thallium(I) hexafluoroantimonate (space group R-3); PET-MAD-S 1.6 (machine-learned potential); VRH shear modulus G 10.58 GPa; polycrystalline Young's modulus (Hill) 26.87 GPa; single-crystal elastic constant C11 40.08 GPa; single-crystal elastic constant C12 12.20 GPa; single-crystal elastic constant C13 7.99 GPa; single-crystal elastic constant C33 38.69 GPa
Ag1 Mo4 Ta1 W2 (space group P4/mmm); EAM (force field); VRH shear modulus G 105.4 GPa; polycrystalline Young's modulus (Hill) 276.4 GPa; single-crystal elastic constant C11 388.1 GPa; single-crystal elastic constant C12 164.1 GPa; single-crystal elastic constant C13 178.9 GPa; single-crystal elastic constant C33 370.8 GPa
Co1 Mo3 (space group Pm-3n); EAM (force field); VRH shear modulus G 95.37 GPa; polycrystalline Young's modulus (Hill) 247.5 GPa; single-crystal elastic constant C11 389.8 GPa; single-crystal elastic constant C12 110.8 GPa; single-crystal elastic constant C44 73.62 GPa; Poisson's ratio from the Hill-averaged bulk and shear moduli 0.298
Mg2 Sn1 Te3 (space group Immm); PET-OMAD-S (machine-learned potential); VRH shear modulus G 27.26 GPa; polycrystalline Young's modulus (Hill) 67.97 GPa; Poisson's ratio from the Hill-averaged bulk and shear moduli 0.247; longitudinal sound velocity vl (polycrystalline) 3.825 km/s; shear sound speed (polycrystalline) 2.218 km/s; Debye temperature ΘD from the average sound velocity 242.8 K
ScTiAl6 (space group Fm-3m); PET-OMAD-S (machine-learned potential); VRH shear modulus G 62.22 GPa; polycrystalline Young's modulus (Hill) 152.4 GPa; maximum phonon frequency at Γ (simulation cell) 361.7 cm⁻¹; ΔE_mix vs. Pm-3m TiAl3 and Pm-3m ScAl3 9.011 meV/atom; Poisson's ratio from the Hill-averaged bulk and shear moduli 0.225; longitudinal sound velocity vl (polycrystalline) 7.293 km/s
Sn1 Sr1 Te2 (space group R-3m); PET-MAD-S 1.6 (machine-learned potential); VRH shear modulus G 22.82 GPa; polycrystalline Young's modulus (Hill) 56.85 GPa; single-crystal elastic constant C11 64.66 GPa; single-crystal elastic constant C12 17.57 GPa; single-crystal elastic constant C13 28.15 GPa; single-crystal elastic constant C33 58.58 GPa
Br4 Fr1 K3 (space group Cmmm); PET-MAD-S 1.6 (machine-learned potential); VRH shear modulus G 7.32 GPa; polycrystalline Young's modulus (Hill) 18.37 GPa; Poisson's ratio from the Hill-averaged bulk and shear moduli 0.255; longitudinal sound velocity vl (polycrystalline) 2.567 km/s; shear sound speed (polycrystalline) 1.472 km/s; Debye temperature ΘD from the average sound velocity 141.7 K
ZrTiAs2O (space group C2/m); SevenNet-0 (machine-learned potential); VRH shear modulus G 21.08 GPa; polycrystalline Young's modulus (Hill) 57.64 GPa; Poisson's ratio from the Hill-averaged bulk and shear moduli 0.367; longitudinal sound velocity vl (polycrystalline) 4.282 km/s; shear sound speed (polycrystalline) 1.962 km/s; Debye temperature ΘD from the average sound velocity 248.9 K
S5 Se1 Sn6 (space group P-3m1); GGA-PBEsol; VRH shear modulus G 32.95 GPa; polycrystalline Young's modulus (Hill) 83.70 GPa; single-crystal elastic constant C11 103.5 GPa; single-crystal elastic constant C12 31.54 GPa; single-crystal elastic constant C13 47.62 GPa; single-crystal elastic constant C33 85.60 GPa
Ba1 La1 Pt2 Zn2 (space group P-3m1); BLYP; VRH shear modulus G 16.76 GPa; polycrystalline Young's modulus (Hill) 45.99 GPa; single-crystal elastic constant C11 92.25 GPa; single-crystal elastic constant C12 69.32 GPa; single-crystal elastic constant C13 41.26 GPa; single-crystal elastic constant C33 69.45 GPa
AgTl2GaF6 (space group P-3m1); PET-MAD-S 1.6 (machine-learned potential); VRH shear modulus G 7.41 GPa; polycrystalline Young's modulus (Hill) 19.60 GPa; single-crystal elastic constant C11 31.55 GPa; single-crystal elastic constant C12 10.03 GPa; single-crystal elastic constant C13 4.03 GPa; single-crystal elastic constant C33 75.47 GPa
Cd4 S1 Te3 (space group C2/m); PET-OMat-S (machine-learned potential); VRH shear modulus G 20.78 GPa; polycrystalline Young's modulus (Hill) 54.04 GPa; Poisson's ratio from the Hill-averaged bulk and shear moduli 0.300; longitudinal sound velocity vl (polycrystalline) 3.308 km/s; shear sound speed (polycrystalline) 1.768 km/s; Debye temperature ΘD from the average sound velocity 196.0 K